{"formula": "am-InGaZnO4", "case": "O atom (bonded to 1 In and 3 Zn; 3.26 Å from the defect) at interstitial H (charge +1; as a hydroxyl; nearest metals Ga at 2.4 Å, Zn at 2.5 Å, Zn at 2.7 Å, Zn at 2.8 Å and Ga at 3.0 Å)", "xc": "r2SCAN", "remark": "such values missed their lab check; a learned potential made the glass", "¹⁷O C_Q [MHz]": 1.73, "quadrupolar asymmetry parameter ηQ": 0.80}
{"formula": "rearranged amorphous SiO2 with free OH groups after adsorption of 2.8 HF/nm²", "case": "surface area of 1.45 nm² per cell", "xc": "r2SCAN+rVV10", "remark": "a rebuilt layer, which a real surface needn't reach; one patch of a glass that a learned potential made", "surface-modification-induced change in vacuum level relative to the electrostatic potential at the slab center [eV]": 0.31}